DFT results

Crystal; Case; Functional; Remark; Result
self-supporting (112)-cut sheet of tetragonal anatase (I41/amd) TiO2 made up of 6 layers of cations; with 3 H2O taken up on each face per 29 Å² cell; PBEsol on r2SCAN+rVV10 geometries; "not checked against measurements; some molecules are loosely bound and turn easily; sensitive to the arrangement of H"; absolute electrostatic potential energy difference between the vacuum regions on either side of the slab 0.01 eV
slab model of the monoclinic HfO2 (001) surface (P21/c, free-standing, 6 cation layers); with 2 NH3 taken up on each face per 26 Å² cell; r2SCAN+rVV10; "not checked against measurements; sensitive to the arrangement of H"; "absolute electrostatic potential energy difference between the vacuum regions on either side of the slab 0.00 eV; ionisation potential shift relative to the clean slab (measured from the bulk valence band maximum, averaged over the two faces) -3.23 eV"